Simulation summary

r2SCAN predicts that HfTaZn4 (space group F-43m) has a total magnetic moment per atom of 0.00 Bohr magnetons per atom.

r2SCAN gives tetragonal Bi₂PuO₄Cl (space group No. 123) a total magnetic moment per atom of 0.60 Bohr magnetons per atom.

r2SCAN gives Ca5Rh2Bi (space group I4/mcm) a total magnetic moment per atom of 0.04 Bohr magnetons per atom.

r2SCAN gives monoclinic Rb₃K₂OsO₆ (space group No. 12) a total magnetic moment per atom of 0.08 Bohr magnetons per atom.

r2SCAN gives monoclinic KYbP₂O₇ (space group No. 14) a total magnetic moment per atom of 0.09 Bohr magnetons per atom.

r2SCAN+rVV10 predicts that monoclinic C₃H₆Cl₄CuN₂O (space group No. 14) has a total magnetic moment per atom of 0.00 Bohr magnetons per atom.

r2SCAN+U+rVV10 predicts that CrF3 (space group C2/m) has a total magnetic moment per atom of 0.75 Bohr magnetons per atom.

r2SCAN+U+rVV10 predicts that monoclinic BaAgCuCl₅ (space group No. 15) has a total magnetic moment per atom of 0.00 Bohr magnetons per atom.

r2SCAN predicts that trigonal LaScRuO₆ (space group No. 149) has a total magnetic moment per atom of 0.22 Bohr magnetons per atom.

r2SCAN+rVV10 predicts that triclinic CsIn₂PuBr₆ (space group No. 1) has a total magnetic moment per atom of 0.50 Bohr magnetons per atom.

r2SCAN predicts that orthorhombic LaFeHf₂N₄ (space group No. 63) has a total magnetic moment per atom of 0.00 Bohr magnetons per atom.

r2SCAN gives orthorhombic AgScF₅ (space group No. 71) a total magnetic moment per atom of 0.00 Bohr magnetons per atom.

r2SCAN gives triclinic SrCuMg(PO₄)₂ (space group No. 2) a total magnetic moment per atom of 0.00 Bohr magnetons per atom.

r2SCAN+U gives monoclinic RbPb₂PuBr₈ (space group No. 10) a total magnetic moment per atom of 0.42 Bohr magnetons per atom.

r2SCAN gives orthorhombic Y₂CoIrGa (space group No. 44) a total magnetic moment per atom of 0.20 Bohr magnetons per atom.

r2SCAN+rVV10 predicts that rhombohedral RbNa₂PuI₆ (space group No. 146) has a total magnetic moment per atom of 0.50 Bohr magnetons per atom.

r2SCAN+U predicts that monoclinic BaMnP₂O₇ (space group No. 14) has a total magnetic moment per atom of 0.00 Bohr magnetons per atom.

r2SCAN+rVV10 gives AcUZrS6 (space group P-31c) a total magnetic moment per atom of 0.00 Bohr magnetons per atom.

r2SCAN predicts that monoclinic Sc₄N (space group No. 15) has a total magnetic moment per atom of 0.00 Bohr magnetons per atom.

r2SCAN predicts that tetragonal Sr₅In₃ (space group No. 140) has a total magnetic moment per atom of 0.04 Bohr magnetons per atom.

r2SCAN+U gives jacobsite (manganese ferrite) a total magnetic moment per atom of 0.71 Bohr magnetons per atom. In the lab, it shows a saturation moment per atom of 0.657 μB (spinel).

r2SCAN+rVV10 gives Ba4MnSb4 (space group P42/nmc) a total magnetic moment per atom of 0.34 Bohr magnetons per atom.

r2SCAN+rVV10 predicts that cubic Pu₃Sb (space group No. 221) has a total magnetic moment per atom of 4.63 Bohr magnetons per atom.

r2SCAN gives orthorhombic NaLiCe₂S₄ (space group No. 74) a total magnetic moment per atom of 0.25 Bohr magnetons per atom.